First-principles data

With PBE0, we obtain for WZ gallium arsenide (at 1 GPa) a calculated minimum direct energy gap of 1.561 eV. Experiment gives GaAs (cubic, F-43m) at ambient pressure a band gap of 1.4 eV (298 K).
Calculations on Mg3ZnO4 (space group P2/m) with PBE yield a calculated minimum direct energy gap of 2.716 eV.
With HSE06, we obtain for LuScAl2O6 (space group I-42m) a calculated minimum direct energy gap of 4.766 eV.
With GW (G0W0@PBE), we obtain for Al3GaAs4 (space group Amm2) (+2.4% biaxial strain in the (100) plane) a calculated minimum direct energy gap of 1.611 eV. Measurements on unstrained Ga0.25Al0.75As (alloy, F-43m) find a smallest direct gap of 2.42 eV (300 K, Schottky barrier photoresponse).
Calculations on MgZn2Te3 (space group Imm2) with HSE06@PBE yield a calculated minimum direct energy gap of 2.613 eV.
Calculations on Be4CdSe5 (space group I-4m2) with PBEsol yield a calculated minimum direct energy gap of 2.224 eV.
Calculations on Zn3CdS2Te2 (space group Cmm2) (+1.5% uniaxial strain along [001], other dimensions held) with r²SCAN yield a calculated minimum direct energy gap of 1.116 eV.
With HSE06@PBE, we obtain for a sheet of As2S3 (on the lattice of As2Se3) a calculated minimum direct energy gap of 1.361 eV.